SnS2 [I4/mmm]; r2SCAN+rVV10; atomic volume 20 Å^3/atom
Sn$_5$PbTe$_6$ [#12]; PET-MAD-S 1.6 (machine-learned potential); atomic volume 33 Å^3/atom